DFT results

At the HISS level, a neutral Sn-on-Zr antisite defect (next to 3 C) in trigonal Sn2Zr4CN (No. 164) (32-atom cell) shows a DOS near EF (about ±0.4 eV) of 0.332 states/eV per atom. At the rev-vdW-DF2+SOC level, a neutral S interstitial in CeCuOS (P4/nmm) (32-atom cell) shows a DOS near EF (about ±0.4 eV) of 1.426 states/eV per atom, a net μ_spin per cell of 5.373 μ_B, a maximum local spin moment of 0.688 μ_B and a highest atom-resolved orbital moment mL in absolute value of 0.813 μ_B. At the HSE06 level, Sc4TeSe (Cmcm) shows a DOS near EF (about ±0.4 eV) of 0.637 states/eV per atom and a mixing energy relative to Sc2Te and Sc2Se in the I4/mmm structure of 23.91 meV/atom. According to BEEF-vdW, a Sb dopant on a Sn site in orthorhombic SnSeTe (No. 62) (1 in 8) has a DOS near EF (about ±0.4 eV) of 0.303 states/eV per atom. At the r2SCAN+rVV10 level, a Pd dopant on a Ti site in β-AuTi3 (1 in 24) shows a DOS near EF (about ±0.4 eV) of 0.939 states/eV per atom. According to r2SCAN+SOC, Sc2Pd2Ge (C2/c) has a DOS near EF (about ±0.4 eV) of 0.499 states/eV per atom. According to SOGGA, Pb substituting for In in Ti2In (I4/mmm) (1 in 9) has a DOS near EF (about ±0.4 eV) of 1.012 states/eV per atom. According to r²SCAN, a neutral vacancy on the Pt sublattice (site 4 of 7) in monoclinic Pt7Ru5 (No. 8) (36-atom cell) has a DOS near EF (about ±0.4 eV) of 1.002 states/eV per atom. At the PBEsol level, a neutral vacancy on the Co sublattice (next to 6 Co and 6 Ru) in orthorhombic Co5Ru3 (No. 35) (32-atom cell) shows a DOS near EF (about ±0.4 eV) of 1.318 states/eV per atom, a spin polarization around the Fermi energy of 0.11 %, a net μ_spin per cell of 19.8 μ_B and a maximum local spin moment of 1.253 μ_B. According to PBEsol, a Fe dopant on a Cu site (site 1 of 2) in tetragonal In2Cu2PdPtZr2 (No. 115) (1 in 8) has a DOS near EF (about ±0.4 eV) of 0.446 states/eV per atom, a spin polarization around the Fermi energy of -1.46 %, a net μ_spin per cell of 2.136 μ_B and a maximum local spin moment of 2.050 μ_B. According to rev-vdW-DF2, FeNi6Ge (P4/mmm) has a DOS near EF (about ±0.4 eV) of 0.857 states/eV per atom, a spin polarization around the Fermi energy of -33.22 % and a maximum local spin moment of 2.866 μ_B. According to PBEsol, a C dopant on a N site (next to 1 B) in tetragonal Ni2YLa2B2N3 (No. 139) (1 in 15) has a DOS near EF (about ±0.4 eV) of 0.368 states/eV per atom.